Calculated properties

| formula | space group | method | modulus of elasticity in shear [GPa] | Young's modulus of elasticity [GPa] |
|---|---|---|---|---|
| Li4CaP2 | R-3m | r2SCAN | 41 | 95 |
| CuCdGaS3 | P-4, No. 81 | r2SCAN | 28 | 75 |
| SrErF5 | P21/c, No. 14 | r2SCAN+rVV10 | 38 | 99 |
| Hf2RuOs | Fm-3m, No. 225 | r2SCAN | 119 | 302 |
| Ti4CdC3 | P63/mmc, No. 194 | r2SCAN | 105 | 260 |
| Ba2Ti2O5 | P4/mmm, No. 123 | r2SCAN | 84 | 208 |
| CsSb2Se4 | P-1, No. 2 | r2SCAN+rVV10 | 12 | 31 |
| Ge8Te7Se | R3m | r2SCAN+rVV10 | 28 | 66 |
| La4NiMnTi2O12 | P-1, No. 2 | r2SCAN+U | 76 | 198 |
| SmTiGe | I4/mmm, No. 139 | r2SCAN | 55 | 136 |
| Au2Bi3 | P63/mmc, No. 194 | r2SCAN | 8 | 24 |
| Cs12Au6Sn | Im-3, No. 204 | r2SCAN | 2 | 5 |
| ZrTaSi | I4/mmm, No. 139 | r2SCAN | 74 | 192 |
| Ce2FeO5 | Pnma, No. 62 | r2SCAN+U | 56 | 150 |
| CsAg3Se2 | C2/m, No. 12 | r2SCAN | 12 | 32 |
| Sc8C3N | R-3m, No. 166 | r2SCAN | 59 | 146 |